DFT results

[DFT-PBEsol] GePt2Si (P2_1/m), Ga_{Si}, sublattice concentration 1/8: N(E) within ~0.4 eV of EF = 0.246 states/eV per atom
[DFT-r2SCAN] N6Ta3VW2 (Pmm2), O_{N} (next to 4 Ta and 2 W), 8.33% O-doped: lattice parameter a = 2.899 Å, lattice constant b = 8.556 Å, c-axis length = 4.997 Å, ⟨d⟩ from the doped site to its 6 NNs = 2.248 Å, relative change in volume per atom = 0.410 %
[DFT-r2SCAN] BaPtSb (P-6m2), (11-20) surface, thickness t = 6.9 Å: N(E) within ~0.2 eV of EF = 0.973 states/eV per atom
[DFT-PBEsol] Ba2O6TiZr (Cm), V_{O}⁰ (next to 1 Ti), 30-atom host supercell (remark: doubtful: the moment doesn't fit the electron count, so bands are partly filled on this k-mesh): total magnetization of the cell = 1.667 Bohr magnetons, largest local magnetic moment (spin contribution) = 0.209 Bohr magnetons
[DFT-PBEsol] AlTa (P4/mmm), N_{i}⁰, 32-atom simulation cell, Ta-rich chemical potentials: defect formation energy = -0.5 eV
[DFT (LDA)] AgAlCu (C2/m), (100) surface, thickness t = 6.6 Å: electron work function = 4.7 eV
[r2SCAN+rVV10] gold monoiodide (AuI) (P4_2/ncm), nanosheet, 3L: electron effective mass m* = 0.65 m0
[r2SCAN+rVV10] beta-CdH2O2, nanosheet, 1L nanosheet: electron affinity (EA) = 1.8 eV
[DFT-PBEsol] BeCd4Se2Te3 (Cm), (010) surface, thickness t = 6.5 Å: calculated E_gap = 1.7 eV
[WC] Al2Ti (Cmmm), (010) surface, thickness t = 6.0 Å (remark: doubtful: it includes the strain energy of another functional's geometry): surface formation energy = 1.7 J/m^2
[DFT-PBEsol] Cu (Fm-3m), (110) surface, 5.0 Å film (remark: doubtful): N(E) within ~0.2 eV of EF = 0.380 states/eV per atom
[DFT-r2SCAN] boron arsenide (BAs) (P-6m2), nanosheet, 1L nanosheet: ionization energy = 5.1 eV